First-principles data

cubic IrSi2 (iridium silicide) (Fm-3m, No. 225) (-2.4% [001] uniaxial strain) was studied in optB88-vdW, where its volume equals 16.0 Å³/atom.
tetragonal Fe2Ni intermetallic (I4/mmm, No. 139) was studied in GGA-PBE, where its density of states within about 0.2 eV of the Fermi level equals 0.804 states/eV per atom, its mean Fermi velocity equals 3.584 10⁵ m/s, its spin polarisation near the Fermi level equals -39.76 % and its largest spin moment on one atom equals 2.542 μB.
Fe2Cu9Bi2Sb (Amm2) was studied in GGA-PBE, where its volume equals 15.6 Å³/atom.
delta-NbNi3 (under biaxial strain of +2.4% in the (010) plane, other dimensions fixed) was studied in PET-MAD-S 1.6 (machine-learned potential), where its energy relative to the unstrained cell equals 20.52 meV/atom and its mean in-plane stress, positive in tension equals 10.94 GPa.
hexagonal boron nitride (BN) (P-6m2, No. 187) (under +1.5% shear between [1-100] and [0001]) was studied in rev-vdW-DF2, where its mean distance to the nearest neighbour equals 1.450 Å, its shortest distance from B to its first shell of neighbours equals 1.450 Å and its longest distance from B to its first shell of neighbours equals 1.450 Å.
cubic TiV intermetallic (Pm-3m, No. 221) was studied in MS2 (remark: doubtful), where its formation energy equals 0.16 eV/atom.
Within r²SCAN+D3(BJ), tetragonal sulfur diiodide (SI2) (P4_2/mnm, No. 136) is found to have a volume of 38.0 Å³/atom.
Within GGA-PBEsol, hexagonal HfZr intermetallic (P-6m2, No. 187) (biaxially strained by -1% in the (0001) plane) is found to have a lowest optical phonon at the zone centre (negative if imaginary) of 76.54 cm⁻¹.
Within HSE06@PBE, trigonal AlGaSb2 (aluminum gallium antimonide) (P3m1, No. 156) is found to have a calculated band gap of 0.76 eV.
monoclinic TaHf2VC2 (tantalum hafnium vanadium carbide) (Cm, No. 8) was studied in GGA-PBEsol, where its calculated band gap equals 0.00 eV.
trigonal palladium ditelluride (PdTe2) (P-3m1, No. 164) (4 GPa) was studied in r²SCAN, where its change in volume equals -6.102 %.
Within GGA-PBEsol, rhombohedral B4 Fe3 La1 O12 (R32, No. 155) (under biaxial strain of +1.5% in the (0001) plane, other dimensions fixed) (remark: not the ground state; doubtful) is found to have a hole mass (harmonic mean over directions) of 2.548 m_e.